Relaxed structures from a DFT study of these cases:
- an N vacancy with added H near the interface of SiO2 on GaN(1-100)
- an N vacancy near the interface of SiO2 on GaN(1-100)

They can include metastable forms and reference structures, such as a clean host or a free molecule. Learned potentials proposed many of the starting structures, and made any amorphous part.

A periodic cell (Ga80H5N79O70Si35, charge -4), relaxed in r2SCAN:
269
Lattice="12.7344 0 0 0 10.3688 0 -0.7418 0.9081 25.2844" pbc="T T T"
N 10.879 4.708 0.374
Ga 10.899 2.737 0.573
N 1.391 4.758 0.635
N 4.575 4.861 0.601
Ga 10.922 7.937 0.635
Ga 1.386 8.052 0.611
N 10.841 9.894 0.606
N 1.472 10.043 0.557
Ga 1.397 2.805 0.658
N 7.705 4.623 0.665
Ga 7.73 8.027 0.671
Ga 4.592 2.901 0.789
Ga 4.543 8.08 0.799
N 4.623 10.037 0.789
Ga 7.734 2.711 0.929
N 7.693 9.998 0.865
Ga 12.517 0.241 1.481
N 12.507 2.192 1.536
Ga 9.335 5.37 1.544
Ga 12.474 5.425 1.463
N 2.978 2.246 1.649
Ga 2.959 5.486 1.586
N 9.326 7.321 1.589
N 2.919 7.431 1.649
N 12.538 7.384 1.555
Ga 9.343 0.217 1.709
Ga 2.983 0.295 1.68
N 9.402 2.161 1.7
Ga 6.167 5.44 1.653
N 6.154 7.384 1.653
Ga 6.146 0.279 1.821
N 6.112 2.218 1.806
N 12.496 4.784 3.325
N 12.518 9.97 3.343
Ga 12.504 2.824 3.398
N 2.967 4.811 3.41
N 9.333 4.774 3.398
Ga 9.328 7.973 3.443
Ga 12.517 8.007 3.408
Ga 9.363 2.825 3.511
Ga 2.959 2.858 3.488
N 6.146 4.803 3.472
Ga 2.934 8.026 3.493
Ga 6.145 8.005 3.506
N 9.335 9.93 3.498
N 2.96 9.983 3.473
Ga 6.143 2.857 3.596
N 6.137 9.953 3.58
Ga 1.343 5.425 4.329
Ga 10.934 5.418 4.331
N 10.932 7.367 4.342
Ga 1.342 0.246 4.357
Ga 4.529 0.248 4.448
Ga 7.755 0.232 4.441
Ga 10.95 0.225 4.361
N 1.351 2.2 4.351
N 4.531 2.2 4.433
N 7.765 2.188 4.429
N 10.953 2.18 4.385
Ga 4.541 5.443 4.391
Ga 7.758 5.424 4.388
N 1.346 7.377 4.379
N 4.535 7.388 4.403
N 7.741 7.368 4.392
Ga 1.355 2.828 6.202
Ga 10.927 2.833 6.221
N 1.359 4.782 6.171
N 4.562 4.788 6.217
N 7.748 4.787 6.223
N 10.918 4.785 6.178
Ga 1.356 8.006 6.23
Ga 7.719 8.012 6.238
Ga 10.914 8.008 6.191
N 1.353 9.963 6.191
N 10.922 9.963 6.192
Ga 4.546 2.837 6.261
Ga 7.753 2.836 6.263
Ga 4.534 8.011 6.261
N 4.533 9.962 6.255
N 7.731 9.964 6.254
N 2.946 2.175 7.119
N 12.507 2.185 7.124
Ga 2.951 5.423 7.118
Ga 12.505 5.42 7.126
N 9.318 7.378 7.106
N 12.492 7.367 7.112
Ga 9.337 10.615 7.136
Ga 12.505 10.6 7.132
N 6.153 2.193 7.159
N 9.344 2.201 7.168
Ga 6.155 5.427 7.157
Ga 9.344 5.429 7.15
N 2.946 7.373 7.17
N 6.128 7.378 7.179
Ga 2.93 10.59 7.156
Ga 6.129 10.604 7.163
N 2.982 4.758 8.927
Ga 9.306 8.035 8.942
N -0.258 9.952 8.949
Ga -0.226 2.83 8.959
Ga 2.955 2.806 8.95
Ga 6.157 2.842 8.994
Ga 9.336 2.859 9.014
N -0.232 4.775 8.958
N 6.178 4.795 8.997
N 9.346 4.799 8.994
Ga -0.263 7.992 8.965
Ga 6.105 8.008 9.041
N 2.94 9.935 8.975
N 6.119 9.96 8.982
N 9.309 9.996 8.96
Ga 2.921 7.988 9.055
N 1.362 2.103 9.804
N 10.848 7.379 9.828
N 4.561 2.157 9.859
N 10.929 2.247 9.926
Ga 1.385 5.405 9.862
Ga 4.551 5.417 9.888
Ga 7.775 5.43 9.948
N 1.317 7.336 9.88
N 7.739 7.382 9.896
Ga 1.338 10.508 9.917
Ga 4.518 10.562 9.916
Ga 7.71 10.636 9.87
Ga 10.909 10.655 9.87
N 7.736 2.229 9.956
Ga 10.939 5.448 9.95
N 4.517 7.366 10.015
Ga 1.43 2.765 11.59
N 1.527 4.665 11.609
Ga 4.551 2.824 11.659
N 4.616 4.771 11.685
Ga 7.824 8.054 11.698
Ga 11.062 8.11 11.685
N 1.329 9.818 11.718
N 4.52 9.915 11.732
N 7.693 10.004 11.673
N 10.851 10.086 11.676
Ga 7.733 2.895 11.807
Ga 11.002 2.917 11.775
N 7.854 4.835 11.826
N 11.032 4.881 11.823
Ga 0.773 7.81 11.807
Ga 4.56 7.977 11.918
N 2.981 2.108 12.515
N -0.135 2.084 12.585
N 9.359 2.248 12.638
Ga -0.244 10.453 12.639
Ga 9.286 10.685 12.551
N 6.114 2.148 12.724
Ga 3.012 5.433 12.671
Ga 6.181 5.398 12.659
Ga 0.109 5.492 12.736
N 6.304 7.345 12.679
N 9.411 7.525 12.739
Ga 2.891 10.457 12.695
Ga 6.103 10.543 12.659
Ga 9.47 5.535 12.817
N 3.396 7.234 13.282
H 9.369 2.522 13.621
H 11.873 6.939 13.805
Si 2.918 2.786 14.127
O 2.898 4.371 14.132
Si 0.089 2.725 14.184
O -0.122 4.299 14.185
O 6.002 4.423 14.202
O -0.244 9.415 14.205
O 6.064 9.562 14.211
O 9.12 9.928 14.177
H 2.827 10.185 14.187
Si 5.771 2.848 14.31
Si 6.397 7.995 14.313
Si 9.209 8.337 14.323
O 9.492 5.109 14.629
O 1.536 2.229 14.779
O 4.306 2.32 14.826
Si 11.934 8.034 14.79
O 11.705 1.896 15.042
Si 3.776 7.392 14.951
O 7.855 7.714 14.961
O 5.374 7.111 15.198
O 6.718 2.212 15.435
O 10.411 8.059 15.361
O 3.712 8.872 15.735
O 2.94 6.41 15.961
O 0.045 7.378 15.999
Si 9.421 4.746 16.176
Si 11.411 2.296 16.561
O 10.412 3.53 16.582
O 7.964 4.185 16.607
Si 7.301 2.746 16.825
O 8.257 1.502 17.159
O 0.064 2.732 17.264
O 9.765 5.876 17.293
Si 3.94 9.173 17.3
O 10.812 1.049 17.408
Si 2.844 6.457 17.57
Si 0.122 7.635 17.578
O 0.408 9.229 17.699
O 2.847 10.324 17.678
O 5.328 9.659 18.027
O 6.295 2.957 18.066
O 1.315 6.655 18.086
O 3.679 7.756 18.066
Si 9.39 1.074 18.177
O 3.49 5.148 18.273
O 11.537 7.346 18.452
Si 1.501 10.059 18.528
Si 10.163 6.536 18.696
Si 0.451 2.564 18.813
O 9.07 10.002 18.765
O 0.909 1.055 19.114
O 1.626 3.574 19.137
O 8.941 7.481 19.177
O 9.42 2.209 19.34
O 4.121 2.769 19.357
Si 3.121 4.031 19.382
Si 5.717 2.558 19.506
Si 5.662 9.851 19.621
O 11.947 2.97 19.748
O 1.88 9.088 19.732
Si 8.594 8.903 19.832
O 6.047 1.031 19.872
O 10.436 5.549 19.971
O 6.984 9.004 20.06
Si 10.615 2.376 20.421
O 4.373 9.517 20.57
O 6.329 3.442 20.724
O 10.971 0.888 20.906
O 3.19 4.608 20.881
O 3.276 7.191 20.856
Si 2.955 8.758 20.861
O 8.161 5.281 21.156
O 5.488 5.867 21.203
O 9.467 9.109 21.194
Si 9.76 5.034 21.354
O 10.09 3.449 21.501
Si 6.668 4.795 21.539
Si 3.89 5.888 21.535
O -0.637 8.97 21.765
Si 10.763 9.909 21.781
O 2.109 9.099 22.182
O 10.354 5.742 22.704
Si 0.614 9.273 22.797
O 3.472 5.836 23.099
O 0.352 10.867 23.075
O 6.648 4.675 23.151
O 10.547 10.46 23.269
O 2.647 0.929 23.792
O 5.434 11.111 23.841
O 8.211 11.053 23.774
O 8.256 6.583 23.863
Si 9.86 6.465 24.093
O 5.628 6.837 24.076
Si 1.109 1.3 24.238
Si 6.885 5.858 24.236
O 0.544 8.416 24.15
Si 9.742 1.046 24.265
O 10.082 2.611 24.324
O 0.783 2.862 24.319
O 10.396 7.945 24.317
Si 4.042 6.657 24.367
H 7.028 8.745 24.442
Si 6.869 1.187 24.52
Si 4.04 1.333 24.479
O 4.087 2.93 24.512
O 3.496 8.144 24.489
O 6.98 2.759 24.635
H 0.678 6.02 24.959

A periodic cell (Ga80H5N79O70Si35, charge +1, net moment 1 μB), relaxed in r2SCAN:
269
Lattice="12.7344 0 0 0 10.3688 0 -0.7418 0.9081 25.2844" pbc="T T T"
N 10.887 4.698 0.432
Ga 10.905 2.724 0.588
N 4.569 4.842 0.624
Ga 10.933 7.93 0.638
Ga 1.394 8.042 0.61
N 10.855 9.883 0.632
N 1.466 10.031 0.596
Ga 1.403 2.795 0.674
N 7.707 4.612 0.701
N 1.393 4.748 0.665
Ga 7.74 8.016 0.679
Ga 4.594 2.886 0.794
Ga 4.55 8.064 0.794
N 4.623 10.017 0.819
Ga 7.733 2.699 0.939
N 7.7 9.984 0.893
Ga 12.521 0.237 1.481
Ga 9.332 5.363 1.546
Ga 12.48 5.423 1.468
N 12.513 2.187 1.569
Ga 6.165 5.43 1.647
Ga 2.966 5.482 1.588
N 9.342 7.311 1.62
N 12.546 7.375 1.584
Ga 9.35 0.209 1.708
Ga 2.988 0.286 1.682
N 2.982 2.236 1.677
N 9.406 2.153 1.723
N 2.923 7.423 1.672
N 6.161 7.373 1.674
Ga 6.15 0.269 1.824
N 6.112 2.207 1.828
N 12.506 4.789 3.35
Ga 12.512 2.827 3.404
N 2.972 4.815 3.433
N 9.346 4.777 3.422
Ga 12.53 8.012 3.412
N 12.528 9.976 3.367
Ga 9.374 2.825 3.513
Ga 2.968 2.86 3.493
N 6.152 4.807 3.493
Ga 2.944 8.031 3.493
Ga 6.161 8.005 3.505
Ga 9.35 7.975 3.451
N 9.352 9.932 3.517
N 2.969 9.988 3.494
Ga 6.151 2.858 3.598
N 6.151 9.954 3.602
Ga 1.352 5.436 4.33
Ga 10.946 5.425 4.337
Ga 7.772 0.235 4.438
Ga 10.964 0.23 4.364
Ga 1.354 0.257 4.354
Ga 4.544 0.257 4.444
N 1.358 2.212 4.376
N 7.777 2.194 4.446
N 10.964 2.186 4.409
Ga 4.548 5.45 4.394
Ga 7.768 5.428 4.384
N 1.356 7.386 4.404
N 4.545 7.394 4.416
N 7.762 7.372 4.411
N 10.956 7.374 4.38
N 4.539 2.21 4.455
Ga 1.365 2.848 6.206
Ga 10.943 2.841 6.226
N 1.365 4.803 6.193
N 4.561 4.807 6.242
N 7.763 4.796 6.235
N 10.938 4.797 6.2
Ga 1.373 8.03 6.228
Ga 4.557 8.03 6.246
Ga 7.754 8.022 6.237
Ga 10.954 8.021 6.212
N 1.37 9.985 6.205
N 10.95 9.974 6.216
Ga 7.768 2.843 6.262
Ga 4.557 2.855 6.264
N 4.553 9.98 6.267
N 7.759 9.973 6.269
Ga 2.953 0.258 7.138
N 2.952 2.211 7.144
Ga 2.951 5.444 7.131
Ga 6.167 5.441 7.147
Ga 9.359 5.432 7.145
Ga 12.519 5.441 7.136
N 9.361 7.384 7.139
Ga -0.206 10.62 7.134
Ga 9.361 10.623 7.138
N 6.166 2.21 7.166
N 9.36 2.208 7.184
N 12.522 2.205 7.156
N -0.2 7.391 7.184
N 2.961 7.396 7.175
N 6.153 7.393 7.169
Ga 6.154 10.622 7.152
Ga 9.348 8.039 8.946
Ga -0.219 2.859 8.97
Ga 2.97 2.857 8.957
Ga 6.171 2.86 8.987
Ga 9.343 2.857 9.014
N -0.221 4.812 8.995
N 2.952 4.811 8.98
N 6.174 4.814 9
N 9.358 4.804 9.005
Ga -0.178 8.034 9.017
Ga 2.981 8.046 9.007
Ga 6.148 8.037 9
N -0.207 9.983 8.98
N 2.964 9.99 8.974
N 6.151 9.985 8.984
N 9.35 9.992 8.982
N 1.374 2.206 9.859
N 4.57 2.208 9.867
N 10.939 2.232 9.947
Ga 7.773 5.43 9.933
Ga 1.365 5.461 9.909
Ga 4.557 5.46 9.874
N 7.773 7.385 9.874
N 10.94 7.376 9.903
Ga 1.386 10.614 9.892
Ga 4.553 10.618 9.894
Ga 7.739 10.647 9.872
Ga 10.943 10.651 9.868
N 7.748 2.233 9.959
Ga 10.935 5.421 9.954
N 1.419 7.404 10.002
N 4.551 7.411 9.972
Ga 1.389 2.847 11.646
Ga 4.565 2.872 11.661
N 4.554 4.831 11.687
Ga 7.775 8.06 11.656
Ga 10.877 8.099 11.655
N 1.411 9.968 11.719
N 4.533 9.984 11.719
N 7.723 10.002 11.683
N 10.917 10.008 11.7
Ga 10.953 2.828 11.793
Ga 7.721 2.869 11.81
N 1.342 4.847 11.752
N 7.798 4.814 11.806
N 10.915 4.808 11.834
Ga 4.571 8.05 11.828
Ga 1.452 8.056 11.878
N 2.971 2.248 12.532
N -0.144 2.077 12.626
Ga 6.146 5.409 12.649
N 6.244 7.364 12.607
Ga -0.199 10.46 12.647
Ga 9.302 10.626 12.607
N 6.105 2.176 12.722
N 9.34 2.183 12.665
Ga 2.985 5.432 12.678
N 9.375 7.455 12.699
Ga 2.977 10.636 12.715
Ga 6.127 10.582 12.663
Ga -0.22 5.198 12.829
Ga 9.341 5.457 12.842
N 3.064 7.389 13.101
H 9.356 2.459 13.65
H 12.21 6.695 13.749
O -0.21 9.119 13.989
Si 2.925 2.875 14.181
O 2.847 4.463 14.179
O 6.003 4.457 14.187
O 6.057 9.574 14.186
O 9.197 9.815 14.206
H 2.854 10.274 14.181
Si 0.076 2.61 14.283
Si 5.795 2.881 14.333
O -0.24 4.178 14.325
Si 6.319 8 14.253
Si 9.175 8.224 14.307
O 9.443 5.118 14.628
O 1.571 2.24 14.807
O 4.315 2.389 14.828
Si 11.999 7.859 14.805
O 5.156 7.097 14.926
Si 3.581 7.517 14.91
O 7.773 7.645 14.887
O 11.778 1.658 15.084
O 10.446 7.781 15.192
O 6.747 2.222 15.419
O 3.671 8.955 15.693
O 2.777 6.507 15.885
O 0.05 7.282 16.04
Si 9.405 4.672 16.18
O 10.325 3.355 16.351
Si 11.349 2.162 16.57
O 7.939 4.173 16.623
Si 7.284 2.725 16.861
O 8.207 1.459 17.187
O -0.053 2.714 17.282
O 9.86 5.737 17.312
Si 3.906 9.201 17.303
O 10.741 0.933 17.406
Si 2.802 6.445 17.532
Si 0.105 7.599 17.641
O 0.399 9.19 17.659
O 2.799 10.328 17.666
O 3.665 7.74 17.975
O 5.299 9.661 18.007
O 6.254 2.957 18.063
O 1.3 6.622 18.119
Si 9.335 1.02 18.215
O 3.461 5.111 18.153
O 11.498 7.331 18.462
Si 1.461 10.041 18.53
Si 10.148 6.473 18.726
Si 0.409 2.548 18.823
O 9.011 9.957 18.802
O 1.617 3.542 19.049
O 0.84 1.024 19.095
O 8.903 7.421 19.135
O 9.43 2.202 19.318
Si 3.1 4.03 19.326
O 4.111 2.778 19.367
Si 5.703 2.551 19.521
Si 5.643 9.845 19.615
O 1.854 9.051 19.713
O 11.944 2.946 19.805
Si 8.547 8.828 19.844
O 6.056 1.019 19.851
O 10.433 5.526 20.017
O 6.935 8.949 20.054
Si 10.595 2.344 20.443
O 4.329 9.558 20.541
O 6.336 3.419 20.74
O 3.135 4.663 20.802
O 10.906 0.842 20.914
O 3.301 7.222 20.877
Si 2.934 8.775 20.862
O 8.156 5.275 21.201
O 5.476 5.837 21.216
O 9.44 9.022 21.201
Si 9.747 4.996 21.392
O 10.053 3.406 21.527
Si 3.876 5.886 21.516
Si 6.659 4.775 21.555
O 12.073 8.944 21.784
Si 10.72 9.857 21.782
O 2.08 9.121 22.179
O 10.35 5.684 22.759
Si 0.59 9.264 22.803
O 3.478 5.806 23.095
O 0.316 10.853 23.115
O 6.64 4.671 23.18
O 10.523 10.41 23.284
O 2.633 0.898 23.834
O 8.215 11.042 23.81
O 8.264 6.579 23.936
O 5.433 11.081 23.878
Si 9.869 6.442 24.118
O 5.626 6.835 24.136
O 0.544 8.406 24.168
Si 9.751 1.028 24.268
Si 1.096 1.284 24.252
Si 6.882 5.85 24.253
O 10.103 2.591 24.36
O 0.781 2.847 24.357
Si 4.032 6.632 24.359
O 10.431 7.909 24.36
Si 6.868 1.173 24.534
Si 4.034 1.31 24.491
O 4.083 2.905 24.536
O 3.466 8.111 24.513
H 7.064 8.726 24.457
O 6.975 2.745 24.66
H 0.681 6.002 24.985

A periodic cell (Ga80H5N79O70Si35), relaxed in r2SCAN:
269
Lattice="12.7344 0 0 0 10.3688 0 -0.7418 0.9081 25.2844" pbc="T T T"
N 10.882 4.705 0.425
Ga 10.899 2.73 0.587
N 4.567 4.849 0.627
Ga 10.926 7.935 0.634
Ga 1.389 8.047 0.611
N 10.849 9.889 0.627
N 1.463 10.037 0.591
Ga 1.398 2.8 0.671
N 7.702 4.617 0.698
N 1.389 4.754 0.661
Ga 7.733 8.02 0.671
Ga 4.59 2.893 0.794
Ga 4.545 8.071 0.794
N 4.62 10.025 0.812
Ga 7.728 2.704 0.936
N 7.694 9.989 0.886
Ga 12.516 0.242 1.48
Ga 9.326 5.368 1.545
Ga 12.476 5.428 1.466
N 12.508 2.192 1.562
Ga 2.961 5.487 1.589
N 9.332 7.315 1.607
N 12.539 7.38 1.576
Ga 9.343 0.214 1.705
Ga 2.984 0.291 1.681
N 2.977 2.241 1.671
N 9.4 2.159 1.718
Ga 6.162 5.435 1.651
N 2.919 7.428 1.666
N 6.156 7.378 1.667
Ga 6.146 0.274 1.822
N 6.108 2.212 1.823
N 12.497 4.791 3.342
Ga 12.504 2.83 3.403
N 2.965 4.817 3.428
N 9.335 4.78 3.413
Ga 9.335 7.978 3.443
Ga 12.521 8.014 3.407
N 12.52 9.978 3.358
Ga 9.363 2.828 3.511
Ga 2.962 2.862 3.492
N 6.144 4.808 3.489
Ga 2.94 8.034 3.49
Ga 6.152 8.008 3.503
N 9.34 9.935 3.508
N 2.963 9.991 3.487
Ga 6.143 2.86 3.598
N 6.142 9.957 3.594
Ga 1.345 5.437 4.328
Ga 10.934 5.426 4.333
Ga 7.761 0.237 4.44
Ga 10.952 0.232 4.359
Ga 1.347 0.258 4.352
Ga 4.537 0.258 4.445
N 1.351 2.213 4.366
N 4.531 2.212 4.449
N 7.767 2.195 4.441
N 10.955 2.188 4.398
Ga 7.758 5.43 4.387
Ga 4.541 5.451 4.396
N 1.35 7.387 4.386
N 4.54 7.396 4.408
N 7.75 7.374 4.404
N 10.94 7.374 4.355
Ga 1.357 2.846 6.205
Ga 10.929 2.84 6.223
N 1.358 4.8 6.181
N 4.553 4.804 6.235
N 7.748 4.794 6.229
N 10.921 4.793 6.186
Ga 1.369 8.027 6.216
Ga 4.549 8.027 6.248
Ga 7.735 8.02 6.24
Ga 10.925 8.019 6.19
N 1.361 9.984 6.192
N 10.932 9.973 6.199
Ga 7.755 2.841 6.265
Ga 4.548 2.852 6.266
N 4.543 9.978 6.26
N 7.743 9.972 6.262
N 2.943 2.206 7.135
N 12.51 2.204 7.138
Ga 2.945 5.444 7.131
Ga 9.344 5.432 7.146
Ga 12.506 5.433 7.123
N 9.34 7.383 7.122
N 12.511 7.382 7.118
Ga 2.943 10.621 7.141
Ga 9.347 10.618 7.138
Ga 12.514 10.62 7.121
N 6.154 2.205 7.164
N 9.348 2.205 7.175
Ga 6.155 5.439 7.156
N 2.956 7.395 7.159
N 6.138 7.39 7.175
Ga 6.141 10.616 7.161
Ga -0.226 8.021 8.939
Ga 9.331 8.033 8.948
N -0.226 9.977 8.948
Ga 2.961 2.848 8.958
Ga 9.33 2.848 9.014
Ga -0.235 2.853 8.962
Ga 6.157 2.851 8.995
N -0.236 4.801 8.973
N 2.948 4.8 8.968
N 6.162 4.806 9
N 9.342 4.794 8.995
Ga 2.967 8.039 9.011
Ga 6.126 8.023 9.027
N 2.951 9.986 8.968
N 6.135 9.974 8.985
N 9.332 9.989 8.969
N 1.359 2.204 9.845
N 10.908 7.375 9.845
N 4.558 2.19 9.865
N 10.928 2.223 9.933
Ga 7.763 5.421 9.94
Ga 10.923 5.433 9.935
Ga 1.356 5.457 9.888
Ga 4.543 5.451 9.889
N 1.377 7.391 9.882
N 7.758 7.374 9.876
Ga 1.364 10.61 9.882
Ga 4.537 10.596 9.911
Ga 7.727 10.633 9.876
Ga 10.931 10.633 9.871
N 7.735 2.223 9.956
N 4.528 7.4 9.994
Ga 1.386 2.854 11.639
Ga 4.548 2.85 11.667
N 4.552 4.806 11.691
N 1.359 4.857 11.734
Ga 0.96 8.039 11.693
Ga 7.812 8.038 11.671
Ga 11.068 8.036 11.667
N 1.357 9.941 11.686
N 4.52 9.954 11.729
N 7.719 9.984 11.679
N 10.919 9.994 11.684
Ga 10.948 2.836 11.78
Ga 7.715 2.857 11.815
N 7.802 4.802 11.81
N 10.924 4.813 11.817
Ga 4.532 8.013 11.893
N 2.951 2.2 12.517
N -0.156 2.095 12.614
N 9.339 2.168 12.647
N 6.271 7.348 12.628
Ga 9.317 10.601 12.578
N 6.099 2.152 12.722
Ga 6.144 5.4 12.655
Ga 2.994 5.456 12.712
N 9.443 7.453 12.678
Ga -0.222 10.479 12.657
Ga 2.925 10.555 12.696
Ga 6.119 10.551 12.664
Ga -0.205 5.251 12.801
Ga 9.358 5.468 12.834
N 3.197 7.327 13.213
H 9.359 2.437 13.634
H 12.294 6.699 13.856
O -0.218 9.209 14.066
Si 2.904 2.831 14.161
O 2.826 4.416 14.168
O 5.981 4.432 14.186
O 6.102 9.56 14.197
O 9.246 9.812 14.192
H 2.8 10.235 14.173
Si 0.062 2.64 14.262
Si 5.773 2.856 14.327
O -0.228 4.211 14.297
Si 6.38 7.984 14.275
Si 9.244 8.219 14.284
O 9.459 5.079 14.621
O 1.542 2.219 14.795
O 4.295 2.349 14.815
Si 12.052 7.894 14.828
Si 3.681 7.463 14.939
O 7.85 7.641 14.878
O 5.276 7.098 15.049
O 11.734 1.722 15.072
O 10.493 7.775 15.2
O 6.72 2.214 15.433
O 3.713 8.924 15.715
O 2.87 6.467 15.94
O 0.108 7.34 16.077
Si 9.408 4.687 16.182
O 10.361 3.41 16.452
Si 11.367 2.19 16.579
O 7.943 4.169 16.616
Si 7.281 2.727 16.856
O 8.219 1.47 17.18
O -0.003 2.686 17.276
O 9.824 5.784 17.304
Si 3.931 9.197 17.309
O 10.758 0.957 17.415
Si 2.845 6.457 17.574
Si 0.135 7.62 17.674
O 0.388 9.219 17.734
O 2.814 10.324 17.668
O 3.695 7.756 18.028
O 5.314 9.68 18.031
O 6.265 2.952 18.076
Si 9.345 1.033 18.208
O 3.501 5.132 18.225
O 1.337 6.648 18.153
O 11.521 7.315 18.476
Si 1.489 10.06 18.554
Si 10.154 6.485 18.719
Si 0.434 2.558 18.824
O 9.024 9.969 18.797
O 0.899 1.053 19.137
O 1.619 3.578 19.064
O 8.921 7.436 19.154
O 9.425 2.2 19.331
O 4.111 2.768 19.381
Si 3.111 4.03 19.357
Si 5.706 2.549 19.529
Si 5.657 9.848 19.634
O 1.885 9.076 19.741
O 11.945 2.956 19.781
Si 8.565 8.846 19.847
O 6.06 1.023 19.882
O 10.428 5.522 20.007
O 6.956 8.96 20.07
Si 10.605 2.352 20.434
O 4.361 9.539 20.58
O 6.332 3.427 20.746
O 3.148 4.634 20.849
O 10.936 0.856 20.915
O 3.288 7.208 20.891
Si 2.955 8.769 20.883
O 8.157 5.275 21.204
O 5.476 5.846 21.228
O 9.455 9.047 21.205
Si 9.75 4.999 21.385
O 10.069 3.412 21.525
Si 3.876 5.879 21.534
Si 6.659 4.781 21.559
O 12.085 8.95 21.784
Si 10.738 9.874 21.782
O 2.097 9.113 22.2
O 10.348 5.693 22.753
Si 0.601 9.264 22.806
O 3.476 5.806 23.112
O 0.324 10.854 23.111
O 6.639 4.676 23.183
O 10.532 10.426 23.283
O 2.633 0.912 23.829
O 8.214 11.046 23.804
O 8.26 6.585 23.931
O 5.43 11.091 23.871
Si 9.865 6.449 24.113
O 5.624 6.842 24.135
O 0.541 8.407 24.17
Si 9.749 1.035 24.265
Si 1.095 1.291 24.25
Si 6.88 5.857 24.253
O 10.096 2.6 24.356
O 0.775 2.853 24.352
Si 4.032 6.639 24.368
O 10.424 7.917 24.352
H 7.052 8.739 24.447
Si 6.866 1.178 24.529
Si 4.034 1.319 24.488
O 4.084 2.915 24.534
O 3.468 8.119 24.512
O 6.976 2.749 24.655
H 0.678 6.009 24.982
